Relaxed structures from a DFT study of these cases:
- a layer of atomic N on the Si-terminated IrSi(011) surface; axes b < a < c, 5.1 N atoms/nm²
- subsurface interstitial N under the Si-terminated IrSi(011) surface; axes b < a < c
- inward diffusion of N at the Si-terminated IrSi(011) surface; axes b < a < c
- outward diffusion of N at the Si-terminated IrSi(011) surface; axes b < a < c
- the transition state for diffusion of N into the Si-terminated IrSi(011) surface; axes b < a < c

They can include metastable forms, forms that only their symmetry keeps from distorting, and reference structures, such as a clean host or a free molecule. Many lattices were held, and may come from another functional. Learned potentials proposed many of the starting structures, and made any amorphous part.

A slab (32 Ir, 4 N and 32 Si atoms), relaxed in rev-vdW-DF2 with the first 20 atoms held:
68
Lattice="9.0045 0 0 -2.1388 8.7468 0 0 0 24.1" pbc="T T F"
Si 1.628 0.965 5.5
Si 7.384 2.563 5.5
Si 5.061 5.339 5.5
Si 1.812 6.936 5.5
Ir 3.87 0.513 6.288
Ir 8.356 0.492 6.288
Ir 2.784 4.865 6.288
Ir 7.303 4.887 6.288
Ir 0.675 2.987 6.55
Ir 5.194 3.008 6.55
Ir -0.377 7.381 6.55
Ir 4.108 7.36 6.55
Si 6.166 0.937 7.338
Si 2.918 2.535 7.338
Si 0.594 5.311 7.338
Si 6.351 6.908 7.338
Si 2.835 0.018 8.418
Si 8.591 1.615 8.418
Si 6.268 4.391 8.418
Si 3.02 5.989 8.418
Ir -0.45 3.941 9.169
Ir 2.968 8.302 9.242
Ir 3.997 3.954 9.332
Ir -1.565 8.309 9.271
Ir 6.392 2.096 9.354
Ir 1.924 2.029 9.513
Ir 5.337 6.408 9.5
Ir 0.848 6.457 9.474
Si 4.149 1.567 10.18
Si -1.407 5.98 10.191
Si 7.356 0.019 10.271
Si 1.805 4.366 10.255
Si 7.459 3.445 11.222
Si 1.859 7.896 11.332
Si 0.759 0.701 11.367
Si 4.072 5.051 11.531
Ir 5.306 2.754 11.897
Ir 0.654 3.05 12.034
Ir 6.42 5.461 12.187
Ir -0.461 7.38 12.188
Ir 3.047 1.105 12.333
Ir 1.798 5.656 12.321
Ir 4.092 7.378 12.252
Ir 7.598 1.112 12.419
N 3.981 3.841 12.954
Si -0.4 5.035 13.071
Si 5.324 0.729 13.208
Si 6.387 7.798 13.172
Si 2.375 3.622 13.634
Si -0.345 2.523 14.216
Si 5.223 4.05 14.247
Si 2.773 7.047 14.237
Si -0.336 8.651 14.28
Ir 5.402 6.309 14.808
Ir 0.505 6.425 14.879
Ir 3.956 0.387 15.103
Ir 6.297 2.005 15.118
Ir 7.511 4.48 15.068
Ir 8.63 0.273 15.297
Ir 1.764 2.192 15.381
Ir 3.137 4.708 15.719
N 3.704 6.671 15.81
Si -1.601 6.868 15.866
Si 4.109 2.585 16.085
N 6.885 0.448 16.231
Si 0.407 3.889 16.309
N 1.324 5.35 16.459
Si 3.351 8.223 16.611

A slab (32 Ir, 4 N and 32 Si atoms), relaxed in rev-vdW-DF2 with the first 20 atoms held:
68
Lattice="9.0045 0 0 -2.1388 8.7468 0 0 0 24.1" pbc="T T F"
Si 1.628 0.965 5.5
Si 7.384 2.563 5.5
Si 5.061 5.339 5.5
Si 1.812 6.936 5.5
Ir 3.87 0.513 6.288
Ir 8.356 0.492 6.288
Ir 2.784 4.865 6.288
Ir 7.303 4.887 6.288
Ir 0.675 2.987 6.55
Ir 5.194 3.008 6.55
Ir -0.377 7.381 6.55
Ir 4.108 7.36 6.55
Si 6.166 0.937 7.338
Si 2.918 2.535 7.338
Si 0.594 5.311 7.338
Si 6.351 6.908 7.338
Si 2.835 0.018 8.418
Si 8.591 1.615 8.418
Si 6.268 4.391 8.418
Si 3.02 5.989 8.418
Ir -0.469 3.923 9.229
Ir -1.575 8.314 9.217
Ir 2.95 8.292 9.221
Ir 4.009 3.95 9.297
Ir 6.386 2.06 9.413
Ir 0.824 6.439 9.431
Ir 1.944 2.028 9.48
Ir 5.355 6.42 9.5
Si 4.153 1.565 10.256
Si 1.827 4.393 10.279
Si -1.41 5.975 10.275
Si 5.223 8.737 10.284
Si 7.443 3.399 11.287
Si 1.997 7.71 11.335
Si 0.838 0.573 11.354
Si 4.296 5.03 11.405
Ir 0.697 2.995 11.984
Ir 5.309 2.794 12.112
Ir -0.252 7.222 12.221
Ir 4.193 7.313 12.336
Ir 3.101 0.987 12.379
Ir 7.673 1.047 12.419
Ir 6.539 5.413 12.383
Ir 2.098 5.478 12.464
N 3.784 4.048 13.032
Si -0.188 4.975 13.111
Si 5.374 0.616 13.185
Si 6.521 7.747 13.213
Si 2.465 2.995 13.505
Si -0.252 2.478 14.235
Si 5.168 4.172 14.232
Si -0.226 8.566 14.312
Si 2.953 7.002 14.403
Ir 6.262 2.073 14.941
Ir 7.627 4.47 15.047
Ir 5.498 6.334 14.984
Ir 0.686 6.386 14.966
Ir 4.046 0.379 15.146
Ir 8.779 0.219 15.288
Ir 1.859 2.195 15.544
Ir 3.282 4.801 15.935
Si -1.449 6.848 15.913
Si 4.202 2.632 16.091
N 3.872 6.777 16.074
N 7.059 0.737 16.251
Si 0.51 3.949 16.274
N 1.445 5.365 16.617
Si 3.575 8.439 16.587

A slab (32 Ir, 4 N and 32 Si atoms), relaxed in rev-vdW-DF2 with the first 20 atoms held:
68
Lattice="9.0045 0 0 -2.1388 8.7468 0 0 0 24.1" pbc="T T F"
Si 1.628 0.965 5.5
Si 7.384 2.563 5.5
Si 5.061 5.339 5.5
Si 1.812 6.936 5.5
Ir 3.87 0.513 6.288
Ir 8.356 0.492 6.288
Ir 2.784 4.865 6.288
Ir 7.303 4.887 6.288
Ir 0.675 2.987 6.55
Ir 5.194 3.008 6.55
Ir -0.377 7.381 6.55
Ir 4.108 7.36 6.55
Si 6.166 0.937 7.338
Si 2.918 2.535 7.338
Si 0.594 5.311 7.338
Si 6.351 6.908 7.338
Si 2.835 0.018 8.418
Si 8.591 1.615 8.418
Si 6.268 4.391 8.418
Si 3.02 5.989 8.418
Ir -0.469 3.94 9.202
Ir 3.999 3.896 9.248
Ir -1.562 8.29 9.244
Ir 2.952 8.298 9.254
Ir 1.882 2.028 9.448
Ir 6.408 2.061 9.445
Ir 0.841 6.44 9.505
Ir 5.342 6.388 9.466
Si 1.803 4.333 10.235
Si -1.402 5.988 10.227
Si 5.254 8.738 10.188
Si 4.104 1.563 10.258
Si 7.467 3.491 11.298
Si 0.857 0.645 11.368
Si 4.167 5.052 11.351
Si 1.798 7.843 11.351
Ir 5.183 2.987 12.018
Ir 4.092 7.397 11.972
Ir 0.675 2.988 12.107
Ir 6.454 5.517 12.239
Ir 7.569 1.186 12.266
Ir 3.084 1.118 12.438
Ir 1.996 5.466 12.362
Ir -0.391 7.348 12.373
Si 6.298 7.834 13.032
Si 5.385 0.706 13.109
Si -0.336 4.95 13.213
Si 3.009 3.43 13.307
Si 3.06 6.845 14.078
Si 5.752 3.514 14.233
Si -0.013 2.232 14.287
Si 0.054 8.426 14.471
N 5.944 7.838 14.753
Ir 5.904 5.758 14.963
Ir 0.87 6.193 14.974
Ir 4.514 0.128 15.164
Ir 2.294 1.968 15.232
Ir 7.963 4.184 15.364
Ir 6.828 1.798 15.5
Ir 3.66 4.361 15.473
N 4.114 6.349 15.53
Ir 0.246 0.324 15.87
Si 4.448 8.056 15.859
Si -1.182 6.635 16.11
Si 4.526 2.314 16.181
Si 1.019 3.617 16.288
N 1.909 5.087 16.374
N 7.529 0.307 16.912

A slab (32 Ir, 4 N and 32 Si atoms), relaxed in rev-vdW-DF2 with the first 20 atoms held:
68
Lattice="9.0045 0 0 -2.1388 8.7468 0 0 0 24.1" pbc="T T F"
Si 1.628 0.965 5.5
Si 7.384 2.563 5.5
Si 5.061 5.339 5.5
Si 1.812 6.936 5.5
Ir 3.87 0.513 6.288
Ir 8.356 0.492 6.288
Ir 2.784 4.865 6.288
Ir 7.303 4.887 6.288
Ir 0.675 2.987 6.55
Ir 5.194 3.008 6.55
Ir -0.377 7.381 6.55
Ir 4.108 7.36 6.55
Si 6.166 0.937 7.338
Si 2.918 2.535 7.338
Si 0.594 5.311 7.338
Si 6.351 6.908 7.338
Si 2.835 0.018 8.418
Si 8.591 1.615 8.418
Si 6.268 4.391 8.418
Si 3.02 5.989 8.418
Ir -0.486 3.93 9.208
Ir 4.016 3.909 9.244
Ir -1.561 8.288 9.25
Ir 2.942 8.303 9.233
Ir 1.907 2.029 9.479
Ir 6.412 2.048 9.468
Ir 0.834 6.426 9.462
Ir 5.327 6.412 9.47
Si 1.805 4.348 10.234
Si 5.239 8.722 10.248
Si 4.136 1.584 10.265
Si -1.437 5.954 10.26
Si 0.795 0.658 11.349
Si 7.48 3.439 11.314
Si 4.224 5.054 11.334
Si 1.88 7.84 11.321
Ir 0.732 2.987 12.14
Ir 5.197 2.963 12.134
Ir -0.36 7.325 12.17
Ir 4.147 7.373 12.173
Ir 2.044 5.506 12.325
Ir 3.047 1.117 12.405
Ir 7.618 1.112 12.377
Ir 6.52 5.454 12.392
Si 5.318 0.668 13.091
Si -0.213 5.007 13.086
Si 2.977 3.488 13.239
Si 6.42 7.765 13.187
Si -0.376 2.456 14.223
Si 5.387 4.109 14.212
Si 2.972 7.052 14.235
Si -0.32 8.558 14.293
Ir 0.73 6.403 14.845
Ir 6.249 1.991 14.891
Ir 1.879 2.209 15.007
Ir 5.585 6.336 15.03
Ir 4.015 0.336 15.059
Ir 7.649 4.464 15.088
Ir 8.681 0.175 15.26
Ir 3.285 4.713 15.409
N 3.825 6.765 15.841
Si 4.112 2.57 15.986
Si -1.232 6.66 16.037
Si 0.601 3.783 16.195
N 6.985 0.8 16.329
N 1.561 5.21 16.356
Si 3.55 8.396 16.488
N 6.44 7.46 16.756

A slab (32 Ir, 4 N and 32 Si atoms), relaxed in rev-vdW-DF2 with the first 20 atoms held:
68
Lattice="9.0045 0 0 -2.1388 8.7468 0 0 0 24.1" pbc="T T F"
Si 1.628 0.965 5.5
Si 7.384 2.563 5.5
Si 5.061 5.339 5.5
Si 1.812 6.936 5.5
Ir 3.87 0.513 6.288
Ir 8.356 0.492 6.288
Ir 2.784 4.865 6.288
Ir 7.303 4.887 6.288
Ir 0.675 2.987 6.55
Ir 5.194 3.008 6.55
Ir -0.377 7.381 6.55
Ir 4.108 7.36 6.55
Si 6.166 0.937 7.338
Si 2.918 2.535 7.338
Si 0.594 5.311 7.338
Si 6.351 6.908 7.338
Si 2.835 0.018 8.418
Si 8.591 1.615 8.418
Si 6.268 4.391 8.418
Si 3.02 5.989 8.418
Ir -0.487 3.935 9.237
Ir 3.991 3.902 9.239
Ir -1.561 8.281 9.207
Ir 2.956 8.285 9.261
Ir 1.882 2.032 9.429
Ir 5.33 6.394 9.4
Ir 6.394 2.058 9.456
Ir 0.805 6.431 9.492
Si 5.287 8.745 10.152
Si 4.081 1.549 10.313
Si 1.81 4.356 10.261
Si 7.542 5.974 10.316
Si 0.896 0.594 11.337
Si 7.457 3.475 11.332
Si 4.219 5.034 11.324
Si 1.774 7.789 11.349
Ir 4.062 7.453 11.789
Ir 5.167 2.942 12.07
Ir 0.731 2.958 12.051
Ir 7.636 1.11 12.276
Ir 2.099 5.458 12.437
Ir -0.412 7.279 12.36
Ir 6.52 5.406 12.453
Ir 3.131 0.999 12.564
Si 5.477 0.723 13.196
Si -0.203 4.887 13.235
Si 3.005 3.356 13.339
Si 6.457 7.982 13.421
N 5.049 6.902 13.633
Si -0.02 2.209 14.249
Si 3.318 6.751 14.208
Si 5.721 3.62 14.288
Si 0.013 8.29 14.471
Ir 0.972 6.08 15.05
Ir 2.262 8.718 15.14
Ir 2.199 1.865 15.219
Ir 5.947 5.833 15.23
Ir 6.722 1.619 15.276
Ir 7.968 4.114 15.324
Ir 3.568 4.348 15.511
Ir -2.075 8.721 15.608
N 4.185 6.224 16.031
Si 4.464 2.225 16.105
Si -1.06 6.533 16.126
Si 0.954 3.473 16.337
N 7.297 0.083 16.495
N 1.843 4.948 16.504
Si 3.774 7.807 16.617

A slab (32 Ir, 4 N and 32 Si atoms), relaxed in rev-vdW-DF2 with the first 20 atoms held:
68
Lattice="9.0045 0 0 -2.1388 8.7468 0 0 0 24.1" pbc="T T F"
Si 1.628 0.965 5.5
Si 7.384 2.563 5.5
Si 5.061 5.339 5.5
Si 1.812 6.936 5.5
Ir 3.87 0.513 6.288
Ir 8.356 0.492 6.288
Ir 2.784 4.865 6.288
Ir 7.303 4.887 6.288
Ir 0.675 2.987 6.55
Ir 5.194 3.008 6.55
Ir -0.377 7.381 6.55
Ir 4.108 7.36 6.55
Si 6.166 0.937 7.338
Si 2.918 2.535 7.338
Si 0.594 5.311 7.338
Si 6.351 6.908 7.338
Si 2.835 0.018 8.418
Si 8.591 1.615 8.418
Si 6.268 4.391 8.418
Si 3.02 5.989 8.418
Ir -0.471 3.937 9.185
Ir 3.99 3.903 9.243
Ir -1.557 8.286 9.254
Ir 2.946 8.301 9.261
Ir 1.875 2.039 9.435
Ir 6.405 2.05 9.448
Ir 0.863 6.437 9.49
Ir 5.335 6.387 9.498
Si -1.377 5.979 10.209
Si 5.238 8.726 10.212
Si 4.083 1.551 10.291
Si 1.79 4.337 10.252
Si 7.467 3.453 11.282
Si 0.892 0.677 11.352
Si 4.15 5.068 11.352
Si 1.881 7.863 11.374
Ir 5.16 2.982 11.987
Ir 0.684 2.983 12.134
Ir 6.45 5.488 12.182
Ir 4.112 7.385 12.151
Ir 7.587 1.15 12.306
Ir -0.337 7.348 12.259
Ir 1.997 5.484 12.373
Ir 3.131 1.094 12.528
Si 6.393 7.792 12.961
Si -0.353 4.964 13.159
Si 5.438 0.773 13.289
Si 2.969 3.435 13.262
Si 5.547 3.602 14.218
Si 3.002 6.954 14.221
Si -0.25 2.283 14.274
Si -0.106 8.511 14.415
N 6.558 7.576 14.678
Ir 5.56 5.832 14.863
Ir 0.728 6.27 14.915
Ir 4.221 0.188 15.239
Ir 2.043 2.07 15.154
Ir 7.732 4.276 15.25
Ir 6.574 1.756 15.365
Ir 3.376 4.464 15.413
N 3.949 6.482 15.741
Ir 0.005 0.399 15.887
Si -1.408 6.725 15.939
Si 4.286 2.425 16.16
Si 0.76 3.697 16.211
N 1.658 5.16 16.396
N 7.201 0.232 16.632
Si 3.666 7.982 16.655

A slab (32 Ir, 4 N and 32 Si atoms), relaxed in rev-vdW-DF2 with the first 20 atoms held:
68
Lattice="9.0045 0 0 -2.1388 8.7468 0 0 0 24.1" pbc="T T F"
Si 1.628 0.965 5.5
Si 7.384 2.563 5.5
Si 5.061 5.339 5.5
Si 1.812 6.936 5.5
Ir 3.87 0.513 6.288
Ir 8.356 0.492 6.288
Ir 2.784 4.865 6.288
Ir 7.303 4.887 6.288
Ir 0.675 2.987 6.55
Ir 5.194 3.008 6.55
Ir -0.377 7.381 6.55
Ir 4.108 7.36 6.55
Si 6.166 0.937 7.338
Si 2.918 2.535 7.338
Si 0.594 5.311 7.338
Si 6.351 6.908 7.338
Si 2.835 0.018 8.418
Si 8.591 1.615 8.418
Si 6.268 4.391 8.418
Si 3.02 5.989 8.418
Ir -0.475 3.94 9.145
Ir 3.99 3.903 9.227
Ir -1.562 8.285 9.227
Ir 2.969 8.28 9.313
Ir 1.884 2.032 9.441
Ir 6.406 2.056 9.46
Ir 0.834 6.436 9.514
Ir 5.337 6.389 9.472
Si 1.782 4.328 10.247
Si 5.27 8.724 10.195
Si 4.098 1.573 10.313
Si -1.412 5.964 10.252
Si 0.903 0.644 11.324
Si 7.542 3.463 11.264
Si 4.157 5.05 11.318
Si 1.774 7.865 11.36
Ir 5.184 3.003 12.04
Ir 4.052 7.459 11.986
Ir 7.574 1.197 12.246
Ir 0.756 2.949 12.158
Ir 6.567 5.417 12.308
Ir -0.386 7.338 12.348
Ir 2.009 5.49 12.378
Ir 3.136 1.091 12.542
Si -0.264 4.915 13.202
Si 5.454 0.836 13.293
Si 3.004 3.443 13.296
N 5.553 6.912 13.289
Si 6.621 8.262 13.364
Si 2.891 7.012 14.109
Si -0.208 2.317 14.316
Si 5.613 3.685 14.277
Si -0.102 8.441 14.49
Ir 5.761 5.952 15.011
Ir 0.763 6.238 14.978
Ir 4.203 0.224 15.214
Ir 2.044 2.053 15.172
Ir 7.818 4.264 15.31
Ir 6.601 1.751 15.38
Ir 3.448 4.479 15.424
N 3.937 6.498 15.513
Ir 8.915 0.103 15.593
Si -1.294 6.62 16.102
Si 4.321 2.431 16.169
Si 0.859 3.707 16.285
N 7.163 0.13 16.502
N 1.768 5.161 16.463
Si 3.602 7.912 16.562

A slab (32 Ir, 4 N and 32 Si atoms), relaxed in rev-vdW-DF2 with the first 20 atoms held:
68
Lattice="9.0045 0 0 -2.1388 8.7468 0 0 0 24.1" pbc="T T F"
Si 1.628 0.965 5.5
Si 7.384 2.563 5.5
Si 5.061 5.339 5.5
Si 1.812 6.936 5.5
Ir 3.87 0.513 6.288
Ir 8.356 0.492 6.288
Ir 2.784 4.865 6.288
Ir 7.303 4.887 6.288
Ir 0.675 2.987 6.55
Ir 5.194 3.008 6.55
Ir -0.377 7.381 6.55
Ir 4.108 7.36 6.55
Si 6.166 0.937 7.338
Si 2.918 2.535 7.338
Si 0.594 5.311 7.338
Si 6.351 6.908 7.338
Si 2.835 0.018 8.418
Si 8.591 1.615 8.418
Si 6.268 4.391 8.418
Si 3.02 5.989 8.418
Ir -0.486 3.912 9.249
Ir 2.906 8.291 9.183
Ir 3.996 3.941 9.257
Ir -1.562 8.297 9.305
Ir 6.343 2.115 9.411
Ir 5.366 6.357 9.413
Ir 1.915 2.027 9.465
Ir 0.826 6.424 9.492
Si 5.171 8.717 9.875
Si 4.148 1.589 10.343
Si 1.812 4.332 10.3
Si -1.431 5.92 10.364
Si 1.019 0.542 11.439
Si 7.594 3.255 11.372
Si 4.448 4.881 11.428
Si 2.145 7.709 11.427
N 5.07 8.498 11.551
Ir 0.811 2.824 12.207
Ir 5.46 2.769 12.322
Ir -0.14 7.231 12.338
Ir 2.226 5.368 12.399
Ir 3.298 1.011 12.516
Ir 6.671 5.381 12.556
Ir 4.219 7.205 12.691
Ir 7.765 0.868 13.006
Si 3.164 3.327 13.215
Si -0.017 4.917 13.167
Si 5.369 0.496 13.614
Si 6.733 7.59 13.561
Si -0.099 2.505 14.42
Si 5.597 4.105 14.351
Si 0.036 8.58 14.425
Ir 0.889 6.464 14.971
Ir 6.519 2.069 15.182
Ir 2.165 2.159 15.182
Ir -1.062 4.517 15.232
Ir 3.479 4.593 15.179
Ir 5.662 6.325 15.327
Ir 0.064 0.239 15.487
Ir 4.33 0.242 15.699
Si -1.142 6.869 16.082
Si 4.335 2.627 16.152
Si 1.034 4.004 16.204
Si 2.986 6.746 16.164
N 1.912 5.44 16.665
Si 6.423 0.045 16.807
N 7.654 1.214 16.762
N 4.522 7.089 16.894

A slab (32 Ir, 4 N and 32 Si atoms), relaxed in rev-vdW-DF2 with the first 20 atoms held:
68
Lattice="9.0045 0 0 -2.1388 8.7468 0 0 0 24.1" pbc="T T F"
Si 1.628 0.965 5.5
Si 7.384 2.563 5.5
Si 5.061 5.339 5.5
Si 1.812 6.936 5.5
Ir 3.87 0.513 6.288
Ir 8.356 0.492 6.288
Ir 2.784 4.865 6.288
Ir 7.303 4.887 6.288
Ir 0.675 2.987 6.55
Ir 5.194 3.008 6.55
Ir -0.377 7.381 6.55
Ir 4.108 7.36 6.55
Si 6.166 0.937 7.338
Si 2.918 2.535 7.338
Si 0.594 5.311 7.338
Si 6.351 6.908 7.338
Si 2.835 0.018 8.418
Si 8.591 1.615 8.418
Si 6.268 4.391 8.418
Si 3.02 5.989 8.418
Ir -0.476 3.921 9.243
Ir 3.998 3.957 9.246
Ir 2.929 8.32 9.156
Ir -1.58 8.327 9.312
Ir 6.336 2.125 9.384
Ir 1.942 2.032 9.459
Ir 0.837 6.432 9.497
Ir 5.377 6.366 9.459
Si 1.812 4.335 10.298
Si 7.632 0.462 10.442
Si 4.146 1.589 10.353
Si -1.414 5.938 10.361
N 4.442 7.849 10.521
Si 7.618 3.338 11.389
Si 4.424 4.833 11.442
Si 2.053 7.672 11.444
Si 1.034 0.525 11.477
Ir 0.892 2.868 12.201
Ir 5.45 2.756 12.284
Ir -0.163 7.184 12.344
Ir 2.241 5.371 12.378
Ir 4.327 7.224 12.426
Ir 3.312 0.952 12.537
Ir 6.654 5.346 12.547
Ir 7.835 0.991 12.672
Si 3.172 3.299 13.203
Si -0.019 4.897 13.183
Si 5.529 0.445 13.351
Si 6.602 7.634 13.369
Si -0.142 2.431 14.344
Si 5.572 4.064 14.367
Si 0.001 8.474 14.432
Ir 0.847 6.368 15
Ir 2.088 2.049 15.097
Ir 6.519 1.973 15.065
Ir 3.451 4.426 15.234
Ir 7.894 4.428 15.213
Ir 5.417 6.384 15.152
Ir 4.461 0.025 15.382
Ir -0.029 0.147 15.374
Si -1.318 6.748 15.948
Si 4.307 2.36 15.969
Si 0.975 3.88 16.204
Si 2.972 6.579 16.267
Si 4.463 8.478 16.431
N 7.559 1.124 16.664
N 1.84 5.314 16.691
N 4.437 6.906 17.146

A slab (32 Ir, 4 N and 32 Si atoms), relaxed in rev-vdW-DF2 with the first 20 atoms held:
68
Lattice="9.0045 0 0 -2.1388 8.7468 0 0 0 24.1" pbc="T T F"
Si 1.628 0.965 5.5
Si 7.384 2.563 5.5
Si 5.061 5.339 5.5
Si 1.812 6.936 5.5
Ir 3.87 0.513 6.288
Ir 8.356 0.492 6.288
Ir 2.784 4.865 6.288
Ir 7.303 4.887 6.288
Ir 0.675 2.987 6.55
Ir 5.194 3.008 6.55
Ir -0.377 7.381 6.55
Ir 4.108 7.36 6.55
Si 6.166 0.937 7.338
Si 2.918 2.535 7.338
Si 0.594 5.311 7.338
Si 6.351 6.908 7.338
Si 2.835 0.018 8.418
Si 8.591 1.615 8.418
Si 6.268 4.391 8.418
Si 3.02 5.989 8.418
Ir 4.029 3.87 9.248
Ir -0.481 3.953 9.192
Ir -1.593 8.275 9.334
Ir 2.944 8.307 9.265
Ir 1.881 2.032 9.443
Ir 5.265 6.392 9.427
Ir 0.848 6.453 9.445
Ir 6.449 2.024 9.5
Si 1.834 4.376 10.144
Si 4.144 1.593 10.2
Si -1.447 5.986 10.193
Si 5.089 8.571 10.413
Si 7.368 3.569 11.246
Si 0.695 0.835 11.329
Si 4.175 5.235 11.296
Si 1.891 7.936 11.403
Ir 0.665 3.194 11.938
Ir 5.107 3.117 12.015
Ir -0.449 7.479 12.069
Ir 1.997 5.631 12.191
N 4.902 8.122 12.192
Ir 2.977 1.277 12.301
Ir 7.571 1.449 12.349
Ir 6.47 5.564 12.325
Si -0.245 5.159 12.978
Si 2.881 3.557 13.099
Si 5.226 0.995 13.203
Si 6.325 7.818 13.231
Ir 3.319 7.428 13.472
Si -0.27 2.73 14.139
Si 1.876 0.09 14.192
Si 5.381 4.357 14.164
Ir 0.692 6.75 14.654
Ir 6.361 2.313 14.887
Ir 7.743 4.775 15.02
Ir 8.732 0.455 15.131
Ir 1.907 2.351 15.102
Ir 3.281 4.74 15.072
Ir 5.372 6.597 15.103
Ir 4.215 0.456 15.266
Si -1.422 7.112 15.784
Si 4.178 2.753 15.899
Si 0.773 4.234 16.044
Si 2.785 6.957 15.979
Si 6.284 0.217 16.429
N 1.659 5.7 16.4
N 7.407 1.484 16.527
N 4.242 7.304 16.861

A slab (32 Ir, 4 N and 32 Si atoms), relaxed in rev-vdW-DF2 with the first 20 atoms held:
68
Lattice="9.0045 0 0 -2.1388 8.7468 0 0 0 24.1" pbc="T T F"
Si 1.628 0.965 5.5
Si 7.384 2.563 5.5
Si 5.061 5.339 5.5
Si 1.812 6.936 5.5
Ir 3.87 0.513 6.288
Ir 8.356 0.492 6.288
Ir 2.784 4.865 6.288
Ir 7.303 4.887 6.288
Ir 0.675 2.987 6.55
Ir 5.194 3.008 6.55
Ir -0.377 7.381 6.55
Ir 4.108 7.36 6.55
Si 6.166 0.937 7.338
Si 2.918 2.535 7.338
Si 0.594 5.311 7.338
Si 6.351 6.908 7.338
Si 2.835 0.018 8.418
Si 8.591 1.615 8.418
Si 6.268 4.391 8.418
Si 3.02 5.989 8.418
Ir 2.932 8.339 9.146
Ir -0.454 3.927 9.173
Ir 4.004 3.948 9.279
Ir -1.575 8.331 9.324
Ir 6.362 2.12 9.389
Ir 1.922 2.046 9.46
Ir 0.856 6.435 9.499
Ir 5.377 6.379 9.463
Si 4.12 1.57 10.342
Si 1.794 4.331 10.332
Si -1.389 5.929 10.282
Si 7.635 0.451 10.468
N 4.419 7.862 10.516
Si 7.658 3.333 11.345
Si 4.346 4.937 11.442
Si 2.034 7.706 11.429
Si 1.082 0.56 11.462
Ir 5.354 2.86 12.113
Ir 0.907 2.854 12.292
Ir -0.178 7.212 12.35
Ir 6.705 5.323 12.381
Ir 2.199 5.384 12.452
Ir 4.331 7.253 12.509
Ir 3.325 0.972 12.567
Ir 7.819 1 12.715
Si 3.172 3.349 13.344
Si -0.102 4.867 13.251
Si 6.658 7.642 13.313
Si 5.554 0.682 13.447
Si 5.682 3.78 14.3
Si -0.129 2.358 14.428
Si 3.119 6.9 14.478
Si -0.013 8.409 14.457
Ir 5.712 6.113 14.922
Ir 0.868 6.207 15.05
Ir 2.12 2.029 15.156
Ir 7.841 4.305 15.337
Ir 8.928 0.049 15.446
Ir 4.27 0.157 15.384
Ir 6.642 1.781 15.443
Ir 3.49 4.477 15.51
N 4.073 6.413 16.002
Si -1.265 6.653 16.018
Si 4.404 2.424 16.179
Si 0.887 3.662 16.326
N 7.208 0.16 16.452
N 1.794 5.101 16.573
Si 3.684 7.922 16.877

A slab (32 Ir, 4 N and 32 Si atoms), relaxed in rev-vdW-DF2 with the first 20 atoms held:
68
Lattice="9.0045 0 0 -2.1388 8.7468 0 0 0 24.1" pbc="T T F"
Si 1.628 0.965 5.5
Si 7.384 2.563 5.5
Si 5.061 5.339 5.5
Si 1.812 6.936 5.5
Ir 3.87 0.513 6.288
Ir 8.356 0.492 6.288
Ir 2.784 4.865 6.288
Ir 7.303 4.887 6.288
Ir 0.675 2.987 6.55
Ir 5.194 3.008 6.55
Ir -0.377 7.381 6.55
Ir 4.108 7.36 6.55
Si 6.166 0.937 7.338
Si 2.918 2.535 7.338
Si 0.594 5.311 7.338
Si 6.351 6.908 7.338
Si 2.835 0.018 8.418
Si 8.591 1.615 8.418
Si 6.268 4.391 8.418
Si 3.02 5.989 8.418
Ir -0.461 3.925 9.2
Ir 4.001 3.913 9.244
Ir -1.566 8.272 9.197
Ir 2.932 8.309 9.205
Ir 6.393 2.063 9.438
Ir 1.876 2.027 9.46
Ir 0.866 6.442 9.463
Ir 5.33 6.388 9.542
Si 5.234 8.708 10.144
Si 4.109 1.584 10.243
Si -1.36 5.974 10.233
Si 1.796 4.349 10.263
Si 0.779 0.568 11.335
Si 7.43 3.411 11.296
Si 4.189 5.056 11.359
Si 2.09 7.987 11.43
Ir 5.135 3.004 12.036
Ir 0.596 2.926 12.071
Ir 7.52 0.938 12.278
Ir 2.913 1.272 12.345
Ir 2.027 5.488 12.347
Ir 6.581 5.45 12.265
Ir -0.229 7.342 12.267
N 5.598 0.083 12.43
Ir 4.396 7.082 12.587
Si -0.247 4.94 13.137
Si 2.905 3.497 13.326
Si 6.625 7.782 13.301
Si 4.961 1.128 13.665
Si -0.186 2.325 14.249
Si 5.594 3.793 14.25
Si 0.025 8.478 14.381
Si 3.078 6.977 14.517
Ir 5.742 6.107 14.891
Ir 0.835 6.221 14.967
Ir 2.075 2.035 15.151
Ir 7.793 4.299 15.227
Ir 6.572 1.757 15.349
Ir 8.936 0.111 15.414
Ir 3.452 4.497 15.496
Ir 4.199 0.131 15.612
N 4.108 6.431 15.956
Si -1.262 6.678 15.957
Si 0.817 3.69 16.224
Si 4.328 2.454 16.258
N 7.228 0.188 16.403
N 1.724 5.125 16.518
Si 3.78 7.899 16.97
